Simulation summary

W3Mo3RuIr (space group R3), Cu substituting for Ir, 1 in 4 | r2SCAN-L (remark: doubtful: it includes the strain energy of another functional's geometry) | energy of substitution 1.15 eV
BaCu2In (space group R-3m), Ga substituting for In, 1 in 8 | BEEF-vdW (remark: doubtful: it includes the strain energy of another functional's geometry) | energy of substitution -0.20 eV
Pd8SeZn2 (space group P4/mmm, tetragonal), P incorporated on the Se sublattice (P_Se), site fraction 1/4 | r2SCAN+SOC (remark: doubtful: it includes the strain energy of another functional's geometry) | energy of substitution -1.03 eV
pyrochlore gadolinium titanate, Zr incorporated on the Gd sublattice (Zr_Gd), site fraction 1/8 | r2SCAN meta-GGA | energy of substitution 1.33 eV
Ba5Ca5Sr2 (space group C2/m, monoclinic), K incorporated on the Sr sublattice (K_Sr), site fraction 1/6 | GGA-PBEsol | energy of substitution 0.50 eV
Al4CaPt (space group P21/m, monoclinic), Pb incorporated on the Al sublattice (Pb_Al) (4-fold site), site fraction 1/16 | PET-OMat-S (machine-learned potential) | energy of substitution 1.45 eV
Al3InN6Sc2 (space group P-3m1, trigonal), B incorporated on the Al sublattice (B_Al) (site 2 of 2), site fraction 1/12 | vdW-DF-cx (remark: doubtful: it includes the strain energy of another functional's geometry) | energy of substitution 4.33 eV
CuSr (space group P63/mmc, hexagonal), Pt incorporated on the Cu sublattice (Pt_Cu) (site 2 of 2), site fraction 1/16 | r2SCAN meta-GGA (remark: doubtful) | energy of substitution -1.80 eV
Ir3LaPt2 (space group P6/mmm, hexagonal), K incorporated on the La sublattice (K_La), site fraction 1/6 | GGA-PBEsol (remark: doubtful) | energy of substitution 4.77 eV
Rh3W (space group P63/mmc, hexagonal), Fe incorporated on the Rh sublattice (Fe_Rh), site fraction 1/18 | PET-OMat-S (machine-learned potential) | energy of substitution 0.44 eV
Ca2MnPd3As4 (space group P-4m2), Cd substituting for Ca, 1 in 8 | r2SCAN meta-GGA | energy of substitution 3.17 eV
MoS8VW2 (space group Imm2, orthorhombic), P incorporated on the S sublattice (P_S) (site 3 of 4), site fraction 1/16 | r2SCAN+D3(BJ) | energy of substitution 2.03 eV